When NiO in Fm-3m (start: HSE06) is calculated with spin-polarised G₀W₀@HSE06 (with r²SCAN+U's spin-orbit coupling added), the HSE06+G0W0 band gap with spin-orbit coupling is 5.00 eV, the CBM spin splitting (G0W0+SOC, HSE06 starting point) is 0.00 eV and the energy of the lowest unoccupied d state above the CBM (G0W0 on HSE06, with SOC) is 0.55 eV.
When IrRhSb₆ in C2/m is calculated with r²SCAN, the theoretical band gap is 0.00 eV.
When PrNdTe2 in P-3m1 is calculated with r²SCAN+rVV10, the compression modulus is 61 GPa.
When PbCa₆N₂Se in Fm-3m (temperature: 600, bands: hse06, carriers: holes, doping: 19) is calculated with AMSET without the carriers' screening of phonons (r²SCAN's bands fitted to HSE06's, with spin-orbit coupling), the thermoelectric power from AMSET for 10¹⁹ holes/cm³ at 600 K is 242 μV/K, the AMSET-calculated p-type power factor maximized over carrier concentration at 600 K is 5.0 μW/(cm K²), the (S²σ)_max for hole doping along the highest-PF axis (AMSET, T = 600 K) is 5.0 μW/(cm K²), the AMSET p-type PF_best/PF_worst at 600 K and the optimal doping for the best axis is 1.0 and the peak p-type ZT at 600 K with an assumed lattice thermal conductivity is 0.25.